| Formula | Symmetry | Functional | Volume [Å³ per atom] |
|---|---|---|---|
| Au3Hf5 | P4/mmm, no. 123 | PBEsol | 19 |